{"compound": "scheelite-type yttrium arsenate", "method": "DFT-HSE06", "computed band gap [eV]": 6.14}
{"compound": "MgZn4Te5", "space_group": "I-4", "method": "DFT-HSE06", "computed band gap [eV]": 2.50}
{"compound": "La5Pb3C", "space_group": "P63/mcm", "method": "DFT-r2SCAN", "computed band gap [eV]": 0.00}
{"compound": "InSb2Se3", "space_group": "P-3m1", "method": "DFT-HSE06", "remark": "without spin-orbit coupling", "computed band gap [eV]": 0.00}
{"compound": "tetravanadium heptoxide", "space_group": "P-1", "measured": "band gap = 0.15 eV", "method": "r2SCANh", "computed band gap [eV]": 0.93}
{"compound": "magnesium cadmium tin telluride Mg3Cd8SnTe12", "space_group": "P1", "system": "start: r²SCAN", "method": "GW (G0W0 from r2SCAN)", "computed band gap [eV]": 1.39}
{"compound": "titanium zinc oxide Ti3Zn3O", "space_group": "Fd-3m", "method": "DFT-r2SCAN", "computed band gap [eV]": 0.00}
{"compound": "scandium indium sulfide Sc2In2S", "space_group": "R-3m", "method": "DFT-HSE06", "computed band gap [eV]": 0.00}